r2SCAN predicts that an Cu atom inserted into amorphous SiO2 (charge -1 e, most stable site in each amorphous cell, cell-averaged) (remark: this method missed its lab check; a learned potential made the glass) has a distance from Cu to its nearest atom of 1.83 Å.
r2SCAN predicts that an extra Cu atom in hydrogenated amorphous silicon, with 10% H (charge 0, mean over cells' lowest sites) (remark: this method missed its lab check; a learned potential made the glass; charge or spin leaves the guest in some cells) has a distance from Cu to its nearest atom of 2.31 Å.
r2SCAN gives interstitial Cu at the threading mixed (a+c) dislocation in GaN in P63mc, No. 186 (b = 1/3⟨11-23⟩, line direction [0001], slip plane (1-100), lowest-energy core found, one defect every 10.4 Å along the line) a distance from Cu to its nearest atom (at the core, charge +1) of 1.92 Å, a Löwdin charge of Cu (at the core, charge +1) of 1.10 e, a distance of its best site from the core's centre (charge +1) of 4.1 Å and an excess Voronoi volume of its best site in the clean core (charge +1) of 9.5 %.
r2SCAN gives an extra Cu atom in organosilicate glass (SiCOH) with CH2 as a quarter of its bridges (charge +2, mean over cells' lowest sites) (remark: this method missed its lab check; the glass is a bond-switching model; an electronic state is unsure) a distance from Cu to its nearest atom of 1.90 Å.
PBEsol predicts that substitutional Cu on the Ta site at the 1/2⟨111⟩ edge dislocation in Ta in Im-3m, No. 229 (Burgers vector b = 1/2⟨111⟩, ξ = ⟨112⟩, glide on (110), linear defect density of 1 per 8.0 Å) has a distance from Cu to its nearest atom (at the core) of 2.52 Å, a Löwdin charge of Cu (at the core) of 0.70 e, a distance of its best site from the core's centre of 1.3 Å and an excess Voronoi volume of its best site in the clean core of -3.2 %.
r2SCAN gives 90° Shockley partial dislocation with an Cu interstitial in Si in Fd-3m, No. 227 (Burgers vector 1/6⟨112⟩, line along ⟨110⟩, glide plane (111), core structure: glide set, with the double-period reconstruction, one defect per 15.4 Å of line) a distance from Cu to its nearest atom (in the bulk, charge +1) of 2.42 Å and a Löwdin charge of Cu (in the bulk, charge +1) of 0.88 e.
r2SCAN gives an additional Cu atom in organosilicate glass (SiCOH) containing one CH3 group for every three Si (charge 0 e, most stable site in each amorphous cell, cell-averaged) (remark: this method missed its lab check; the glass is a bond-switching model) a distance from Cu to its nearest atom of 1.90 Å.
r2SCAN predicts that an Cu atom inserted into amorphous Ta3N5 (charge +2 e, most stable site in each amorphous cell, cell-averaged) (remark: this method missed its lab check; a learned potential made the glass) has a distance from Cu to its nearest atom of 2.00 Å.
r2SCAN predicts that an Cu atom inserted into amorphous LaAlO3 (charge +1 e, most stable site in each amorphous cell, cell-averaged) (remark: this method missed its lab check; a learned potential made the glass) has a distance from Cu to its nearest atom of 1.83 Å.
r2SCAN predicts that an Cu atom inserted into amorphous SnO2 (charge +2 e, most stable site in each amorphous cell, cell-averaged) (remark: this method missed its lab check; a learned potential made the glass) has a distance from Cu to its nearest atom of 1.92 Å.
r2SCAN gives 90° Shockley partial dislocation with an Cu interstitial in Ge in Fd-3m, No. 227 (Burgers vector 1/6⟨112⟩, line along ⟨110⟩, glide plane (111), core structure: glide set, with the double-period reconstruction, one defect per 16.1 Å of line) a distance from Cu to its nearest atom (at the core, charge -1) of 2.29 Å, a Löwdin charge of Cu (at the core, charge -1) of 0.73 e, a distance of its best site from the core's centre (charge -1) of 4.4 Å and an excess Voronoi volume of its best site in the clean core (charge -1) of 2.2 %.
r2SCAN predicts that an extra Cu atom in amorphous Sc2O3 (charge +2, mean over cells' lowest sites) (remark: this method missed its lab check; a learned potential made the glass) has a distance from Cu to its nearest atom of 1.85 Å.
r2SCAN predicts that an Cu atom inserted into amorphous MgSiO3 (charge 0 e, most stable site in each amorphous cell, cell-averaged) (remark: this method missed its lab check; a learned potential made the glass) has a distance from Cu to its nearest atom of 1.96 Å.
r2SCAN predicts that an Cu atom inserted into amorphous TiO2 (charge +2 e, most stable site in each amorphous cell, cell-averaged) (remark: this method missed its lab check; a learned potential made the glass) has a distance from Cu to its nearest atom of 1.89 Å.
r2SCAN predicts that an extra Cu atom in amorphous InGaZnO4 (charge +2, mean over cells' lowest sites) (remark: this method missed its lab check; a learned potential made the glass) has a distance from Cu to its nearest atom of 1.89 Å.
r2SCAN predicts that an extra Cu atom in amorphous ZrO2 (charge +2, mean over cells' lowest sites) (remark: this method missed its lab check; a learned potential made the glass) has a distance from Cu to its nearest atom of 1.93 Å.